DFT results

| Compound | Case | Theory | Remark | Result |
|---|---|---|---|---|
| free-standing monolayer 1H-MoS2 with one Re_Mo substitutional defect and one adsorbed Ti atom | at the saddle point for penetration through the sheet | r2SCAN+rVV10 | - | magnitude of z relative to the sheet midplane 0.80 Å; Bader charge on the Ti atom 1.54 e; Hirshfeld magnetic moment of Ti 0.12 Bohr magnetons; net spin magnetization 1 Bohr magnetons; d_min(Ti–S) 2.23 Å; d_min(Ti–Re) 2.37 Å |
| gaseous AlMe(SMe)⁺ | singlet, cation of: (methanethiolato)(methyl)aluminium | ωB97X-D3(BJ) | - | Hirshfeld charge q(Al) 0.86 e; Hirshfeld charge of the methyl ligand 0.03 e; Hirshfeld charge on the methanethiolato ligand 0.11 e |
| substitutional Si at the Al site 4.2 Å below the Al/Ru-terminated RuAl(110) surface | - | rev-vdW-DF2 | - | height h of Si above the top atoms of the bare surface -4.23 Å; Si off-centering distance 0.01 Å; shortest Si–Ru distance 2.52 Å; shortest Si–Al distance 3.01 Å; Si Bader charge 0.61 e; maximum relaxation distance of any host atom 0.07 Å |
| amorphous 4:1:1 indium-gallium-zinc oxide | O atom (bonded to 3 In and 1 Ga; 3.68 Å from the defect) at an O vacancy (charge 0; the missing O was bonded to 1 In and 2 Ga; nearest metals Ga at 1.4 Å, In at 1.9 Å, Ga at 2.0 Å, In at 3.5 Å and In at 3.6 Å) | r2SCAN meta-GGA | such values missed their lab check; a learned potential made the glass | ¹⁷O quadrupole coupling constant (C_Q) -1.54 MHz; asymmetry parameter η of the electric field gradient tensor 0.37 |
| interface model of monoclinic ZrO2(001) on a-SiO2 | model's 39 Si atoms bonded to four O in the amorphous SiO2 in a stack | PBEsol on HSE06 geometries | atoms' shifts narrowly missed their lab check; one small model of the interface; the frozen core made Si's shifts 12% too large in test molecules | average Si 2p binding-energy shift in the initial-state approximation, referenced to the mean of the silicon atoms inside the amorphous SiO2 -0.06 eV; lowest initial-state Si 2p BE shift with respect to the average line position inside the a-SiO2 -0.57 eV; maximum initial-state Si 2p core-level shift relative to the mean line inside the amorphous SiO2 0.37 eV |
| H2S adsorbed on a free sheet of graphene | coverage 0.77 per nm², intact | r2SCAN+rVV10 | - | surface deformation energy 0.00 eV; adsorbate contribution to the deformation energy 0.00 eV; interaction energy between the deformed adsorbate and the deformed surface -0.17 eV; nonlocal dispersion contribution to the adsorption energy -0.10 eV; zero-point vibrational energy difference upon adsorption 0.03 eV; highest adsorbate harmonic frequency 2701 cm^-1 |
| unimolecular decomposition of SnCl3(OCH2CF3)(g) to SnCl2(OCH2CF3)(g) and Cl(g) | - | r2SCAN-D4//ωB97X-D3(BJ) | not checked against measurements | 0 K bond dissociation energy 3.43 eV |
| reaction Co(tmeda)Cl2* + SiI3* → Co(tmeda)Cl* + SiClI3* on Co/Si-terminated CoSi(100) | tmeda: tetramethylethylenediamine | harmonic transition-state theory on RPBE//rev-vdW-DF2 | an adsorbate has partly split; close to its periodic image, so may depend on the cell's size; the barrier may be too low, as DFT didn't follow the whole path; the barrier may be far too high, as the path may not begin at the reactant's lowest pose | log10(k_rev/s⁻¹) at 300 °C, per site at unit coverages 4.3 |
| oxygen vacancy in a metal-insulator-metal structure with amorphous HfO2 and Pt(111) electrodes | in a-HfO2, 9.4 Å from the outermost atomic plane of the electrode at interface 1, coordinated by 4 Hf, 9.9×10¹³ cm⁻² | LAK | one site in one model; includes a wider rearrangement of the stack; a lone defect's would differ; run without spin; not checked against measurements | defect formation energy at the electrode Fermi level, referenced to O2 molecules 2.54 eV; scavenging energy for moving this site's O to an interstitial site inside the electrode (negative = favourable) 3.50 eV |
| the Al vacancy on Al-terminated D022 Al3Hf(112) | top atoms shifted to the lowest form found in the cut's own cell | RPBE + transition-state theory with r2SCAN vibrations | the same calculation in r2SCAN missed its lab check on pure metals' adatoms; its lowest form is Hf vacancy plus Hf on Al's site | log10[D_d (cm²/s)] along [11-1] at T = 300 °C -16.0; log10 of the surface mass-transport diffusivity δD (cm³/s) at 100 °C along [11-1], stoichiometric crystal -43.1; log10 of the surface mass-transport diffusivity δD (cm³/s) at 300 °C along [11-1], stoichiometric crystal -30.8; log10 of the surface mass-transport diffusivity δD (cm³/s) at 400 °C along [11-1], stoichiometric crystal -27.4 |
| gaseous As(SiMe3)Cl2 | name: dichloro(trimethylsilyl)arsine | CCSD(T)//ωB97X-D3(BJ) | not checked against measurements | VIE 8.83 eV; adiabatic ionization energy 8.32 eV; AEA 1.63 eV; anion vertical detachment energy 3.54 eV |
| clean W(110) | reaction MoO2Cl2 → MoO2Cl* + Cl* at a full inhibitor layer of butanal (bound by butanal → C4H7O* + ½ H2; 4.0 per nm²), less one molecule per cell,, 1.48 nm² surface unit cell, gas-phase pressure of 10 Pa | transition-state theory on rev-vdW-DF2//r2SCAN+rVV10 | not checked against measurements; an unconfirmed saddle; with estimated vibrations | log10(k/s⁻¹) from the adsorbed state at 400 °C 12.0 |
| clean Cu(111) | reaction AlMe2(OiPr) → AlMe(OiPr)* + Me* (AlMe2(OiPr) = isopropoxodimethylaluminium) at a full inhibitor layer of acetylacetone (enol) (bound by Hacac → C5H7O2* + ½ H2; 2.7 per nm²), less one molecule per cell,, 1.48 nm² supercell | optB88-vdW//r2SCAN+rVV10 | not checked against measurements; the inhibitors move aside, over an unknown barrier | final-state energy with products adsorbed, relative to reactants at infinite separation -1.00 eV |
| amorphous 3:1:1 indium-gallium-zinc oxide | 11 non-hydroxyl O atoms (those within 4 Å of the defect) at interstitial H (charge -1; as a hydroxyl; nearest metals In at 2.7 Å, In at 2.8 Å, In at 2.9 Å, Ga at 2.9 Å and Zn at 3.1 Å) | r2SCAN meta-GGA | not checked against measurements; a learned potential made the glass; it may ionize in a larger cell; metals trap two of the electrons, and in HSE06 such forms are almost never as stable as charge +1; includes a lasting rearrangement of the glass; without the cell's charged background, about 0.2 eV higher per unit of positive charge | average initial-state O 1s core-level binding energy shift relative to the same atoms in the defect-free structure 0.08 eV |
| amorphous Si3N4, surface groups: 4.3 NH2/nm² + 4.3 NH/nm² | reaction N-H* + MoCl5 → N-MoCl4* + HCl at a full inhibitor layer of trichloro(propyl)silane (bound by Si(nPr)Cl3 + H* → SiC3H7Cl2* + HCl; 2.6 per nm²), less one molecule per cell,, 1.16 nm² supercell | rev-vdW-DF2//r2SCAN+rVV10 | not checked against measurements; its edge-sharing tetrahedra may be unusually reactive; one patch of a glass that a learned potential made; the separated products may be too high; the slab has a lower form | ΔE_r for non-interacting reactants going to non-interacting products 0.20 eV |
| a shorted capacitor of polar (Pca21) Hf0.5Zr0.5O2 (001) between W(110) electrodes | 8 cation planes thick, ordered alloy, bcc W strained to fit the film, abrupt single-domain model, polarization counted from cubic fluorite, with Y in place of all the outermost cations and 1/2 O removed for each outermost cation at its top interface, polarized toward the top interface | TASK on r2SCAN+rVV10 geometries | not checked against measurements | electric field in the film perpendicular to the interfaces (positive in the polarisation direction) -2.8 MV/cm |